When a C atom (in C4H10Ga; bonded to 3 H and C; one of 2 alike) of the adsorbed product of the step O-H* + GaEt3 → O-GaEt2* + C2H6 on hydroxylated rutile SnO$_2$(110) with surface densities of 4.7 terminal and 4.7 bridging OH per nm² (adsorbed at an areal density of 0.78/nm²) is calculated with r2SCAN ΔSCF on r2SCAN+rVV10 geometries (remark: its lab check passed, but had no case like this; the product may have lower forms), the C 1s core-level binding energy (CLBE, from the surface's pre-adsorption vacuum level, aligned to one measured peak) is 289.49 eV.

We ran HSE06 on r2SCAN geometries on Y on Ga's site at the threading mixed (a+c) dislocation in hexagonal GaN (space group P6$_3$mc, no. 186) (Burgers vector b = 1/3⟨11-23⟩, ξ ∥ [0001], glide plane (1$\bar{1}$00), most stable core structure found, defect spacing of 10.4 Å along the dislocation line) (remark: not checked against measurements) and found that its lowest-formation-energy charge state in the dislocation core, E$_F$ at midgap is 0.00 e and its most stable charge state in the bulk with the Fermi level at mid-gap is 0.00 e.

We ran DFT-r2SCAN on Be replacing Al neighboring S replacing N (BeAl–SN) in wurtzite AlN (space group P6$_3$mc, no. 186) (most stable geometry for each charge state) (remark: not checked against measurements) and found that its V$_{rel}$ (q = 0) is 6.9 Å³, its strain derivative of the formation energy in charge state 0 under tensile biaxial strain in the (001) plane is -142 meV/%, its rate of change of the formation energy with uniaxial-stress tensile strain along [100], q = 0, lowest value over orientations is -59 meV/% and its rate of change of the formation energy with uniaxial-stress tensile strain along [100], q = 0, highest value over orientations is -34 meV/%.

When *NH$_2$N → *NHN + *H over Ir(100) is calculated with optB88-vdW//rev-vdW-DF2 (remark: not checked against measurements), the ΔE of reaction with adsorbates at infinite separation is -0.57 eV.

We ran r2SCAN+rVV10//rev-vdW-DF2 on SiH$_3$SiH$_2$ adsorbed on CsCl-type RuSi(110), Ru/Si termination, Si precoverage 14.4 nm⁻² (in-plane cell area 0.97 nm²) (remark: the same calculation in rev-vdW-DF2 missed its lab check on clean surfaces; the surface itself rearranges) and found that its ΔE$_f$ [SiH$_4$(g)/H$_2$(g) reference] is -0.41 eV.

When Bi replacing Si (BiSi) in sinoite (Si$_2$N$_2$O) (total magnetic moment 1 μB for q = -2 and 0 μB for q = -3, metastable configuration at q = -2) is calculated with DD-r2SCAN (remark: it has rearranged away from the named sites; one charge is never the lowest (negative U); the same atoms are lower as another defect), the E(2-/3-) - E$_{VBM}$ is 6.39 eV and the E$_{CBM}$ - E(2-/3-) is 1.66 eV.

When an O atom (of a hydroxyl; neighbours In at 2.09 Å (which has 6 O), In at 2.19 Å (5 O); H at 0.976 Å; 0.98 Å from the defect) at interstitial H (charge +1; as a hydroxyl; nearest metals Zn at 2.5 Å, In at 2.6 Å, In at 2.6 Å, In at 3.3 Å and Zn at 3.4 Å) in amorphous In-Ga-Zn oxide (In:Ga:Zn = 4:1:1) is calculated with r2SCAN with a full core hole (remark: such values missed their lab check; a learned potential made the glass), the O K-edge XANES onset shift (same atom, with defect minus without) is 1.86 eV and the O K-edge XANES centroid shift (same atom, with defect minus without) is 0.84 eV.

When the reaction P=O + HCl → P(Cl)-OH of one molecule with one P=O bond in amorphous Si$_{28}$B$_6$P$_4$O$_{75}$ (BPSG, 3 B : 2 P : 14 Si) (attack on P at one representative 1.45 Å double bond whose O is attached to 1 P, with P–O distances of 1.45, 1.57, 1.57 and 1.58 Å around the attacked atom) is calculated with r2SCAN on r2SCAN+rVV10 geometries (remark: not checked against measurements; the glass is a bond-switching model), the pre-reactive complex energy relative to the separated reactants (free molecule and empty glass) is -0.33 eV.

When H_i defect in amorphous In-Ga-Zn oxide, cation ratio In:Ga:Zn = 3:2:1 (simulation cell of 174 atoms, sample ID 6, Fermi level at the conduction band bottom, energies vs. ½H$_2$) is calculated with DD-PBE0 (remark: a learned potential made the glass; not checked against measurements), the defect formation energy at the lowest-energy site (q = -1, only the hydride counted for q = -1) is 0.36 eV.

We ran DFT-r2SCAN on interstitial Re (Re$_{\mathrm{i}}$) diffusion in tetragonal TiTaN$_2$ (space group I4$_1$/amd, no. 141) (ordered phase of the alloy) (remark: not checked against measurements) and found that its migration energy along [100] is 1.60 eV, its 3D migration barrier is 1.77 eV and its solution energy at the highest saddle point, relative to bulk Re is 10.24 eV.

We ran r2SCAN+rVV10//rev-vdW-DF2 on Mo(PF$_3$)$_6$ on H-precovered Mo(110) (4.6 H/nm²) (in-plane cell area 1.75 nm²) (remark: the same calculation in rev-vdW-DF2 missed its lab check on clean surfaces; a ligand is bound by another atom than usual; it binds differently on the clean surface) and found that its change in adsorption energy relative to the clean surface (positive = weaker binding) is -0.36 eV.

When Sn substituting for Si at the (011) twin boundary in MnP-type NiSi (1.51 solute atoms per nm²) is calculated with LAK + Landauer transport (remark: the same calculation in r2SCAN missed its lab check on pure metals' clean boundaries; may not be converged), the solute-induced increase in specific grain boundary resistance is 0.080 fΩ m², the Sharvin-corrected specific resistance is 1.97 fΩ m², the mean reflection coefficient for electrons is 52.4 % and the conductance per area from the Landauer formula is 0.2661 ×10¹⁵ S/m².

We ran r2SCAN molecular dynamics on one impact of a neutral 25 eV Ar atom on monoclinic HfO$_2$($\bar{1}$11) after fluorination to a coverage of 18.3 F/nm² (incidence angle 55° to the normal, impact parameters 1.61 Å (F, 1.2 Å above the top) and 1.79 Å (F, 0.3 Å above the top), 0 K, depth zero at the highest host atom, positive inward, negative outward) (remark: one trajectory, not a mean) and found that its ΔPE at 1.2 fs is -0.02 eV, its ΔPE at 7.1 fs is 0.02 eV, its ΔPE at 13 fs is 0.10 eV, its ΔPE at 18.9 fs is 0.16 eV, its ΔPE at 24.9 fs is 0.31 eV and its ΔPE at 30.8 fs is 1.52 eV.

When hydrogen interstitial (H_i) in amorphous Ga-Zn oxide with Ga:Zn = 1:5 (simulation cell of 150 atoms, sample ID 7, Fermi level at the conduction band bottom, energies vs. ½H$_2$) is calculated with DD-PBE0 (remark: a learned potential made the glass; not checked against measurements), the defect formation energy at the lowest-energy site (q = -1, only the hydride counted for q = -1) is -0.20 eV.

When an O atom (bonded to 2 In and 2 Ga; 3.06 Å from the defect) at an O vacancy holding one H (charge +1; as H on metal; the missing O was bonded to 2 Ga and 1 Zn; nearest metals Ga at 1.9 Å, Ga at 1.9 Å, Zn at 2.3 Å, Zn at 3.6 Å and Zn at 3.7 Å) in amorphous In-Ga-Zn oxide (In:Ga:Zn = 1:4:1) is calculated with HSE06 on r2SCAN geometries (remark: such values missed their lab check; a learned potential made the glass), the nuclear quadrupole coupling constant C_Q of ¹⁷O is 5.09 MHz.

We ran r2SCAN with HSE06 band edges + a polaron self-interaction correction on Li on Zr's site in HfZrO4 (space group P-1) (an ordered alloy) (remark: an unsure finite-size correction; a charge may not be stable; the host's gap may be too narrow; the carriers probably lie mostly on the host's atoms) and found that its E(2-/3-) - E$_{VBM}$ is 1.59 eV and its E$_{CBM}$ - E(2-/3-) is 3.79 eV.

We ran DFT-r2SCAN on cubic NbN (space group Fm$\bar{3}$m, no. 225) (sheared along [$\bar{1}$$\bar{1}$2] on (111), cell otherwise free to relax) (remark: in r2SCAN the structure is unstable, or nearly so, even before it's strained) and found that its shear-induced dilatation at 21% shear strain is 1.8 %, its shear-induced dilatation at 24.5% shear strain is 2.2 %, its shear-induced dilatation at 28% shear strain is 2.9 %, its shear-induced dilatation at 29.9% shear strain is 3.4 %, its shear-induced dilatation at 31.5% shear strain is 3.8 % and its shear-induced dilatation at 33.2% shear strain is 4.5 %.

When an In atom (bonded to 5 O at 2.05 to 2.47 Å) in amorphous In-Zn-O with In:Zn = 5:1 (no defects, quench #7) is calculated with HSE06 on r2SCAN geometries (remark: such values missed their lab check, which had only other elements; a learned potential made the glass), the C_Q (e²qQ/h) of ¹¹⁵In is 269 MHz.

When a Zn atom (bonded to 4 O; 2.16 Å from the defect) at an O vacancy holding one H (charge +1; as H on metal; the missing O was bonded to 1 In and 3 Zn; nearest metals In at 1.8 Å, Zn at 2.1 Å, Zn at 2.2 Å, Zn at 2.2 Å and In at 3.3 Å) in amorphous In-Zn oxide (In:Zn = 1:3) is calculated with HSE06 on r2SCAN geometries (remark: such values missed their lab check; a learned potential made the glass), the electric quadrupole interaction constant C_Q(⁶⁷Zn) is 14.0 MHz.

We ran LAK ΔSCF on r2SCAN geometries on an O atom (bonded to 2 Al at 1.81 to 1.84 Å and 1 Mo at 2.16 Å; 2.7 Å from the defect's centre; 1.9 Å into the amorphous Al2O3 from the electrode's outer plane) at interstitial O (1.1 Å outside the electrode's outer plane) in a stack of a-Al$_2$O$_3$ between two Mo(110) contacts (6.2 extra O/nm²) (remark: atoms' shifts narrowly missed their lab check; one small model of the interface; the stack has a lower, rebuilt form) and found that its ΔBE (O 1s, same atom, with defect minus without) is -0.28 eV.

We ran ωB97M-V//ωB97X-D3(BJ) on the gas-phase dissociative electron attachment e⁻ + W(CO)4(NMe3) → W(CO)4⁻ + NMe3 (remark: not checked against measurements) and found that its 0 K thermochemical threshold energy is -0.13 eV.

We ran TASK on r2SCAN geometries on V-substituted Ge (Fd-3m, dopant site fraction 3.12%, dopant density 1.4×10²¹ cm⁻³) (regularly spaced neutral dopants, constrained to the pristine r2SCAN cell, no SO coupling, CBM assigned to the L point) (remark: not checked against measurements) and found that its CBM shift upon doping, with host-core alignment is 0.153 eV, its unfolded spectral weight of the conduction band minimum is 65 %, its V character at the bottom of the conduction band is 6.4 % and its difference in conduction band edge energy between spin channels (minority minus majority) is 0.049 eV.

When an O atom in an interstitial position near the boundary between monoclinic HfO$_2$(001) and amorphous SiO$_2$ (z = 5.5 Å into a-SiO$_2$ (z = 0 at interface 1), nearest bonded atoms 1 O at q = +2 and 2 Si at q = -2) is calculated with DFT-HSE06 (remark: one site in one model; its depth differs with its charge), the net spin magnetic moment in charge state +1 is 1 μ_B, the shortest bond length of the O atom, to O, charge state +1 is 1.297 Å, the IAO charge of the O atom, charge state +1 is -0.15 e and the maximum Hirshfeld spin moment on a single atom (O), charge state +1 is 0.56 μ_B.

We ran HSE06 on r2SCAN geometries on an O atom (bonded to 1 Ga and 3 Zn; 3.08 Å from the defect) at an O vacancy with one H 2.5 Å away (charge -1; as H on metal; the missing O was bonded to 1 Ga and 2 Zn; the metals nearest to the vacant site are Ga at 1.6 Å, Zn at 1.7 Å, Zn at 2.2 Å, Ga at 2.9 Å and Ga at 3.3 Å) in amorphous Ga-Zn-O with Ga:Zn = 1:1 (remark: such values missed their lab check; a learned potential made the glass; metals trap two of the electrons) and found that its nuclear quadrupole coupling constant C_Q of ¹⁷O is 1.95 MHz.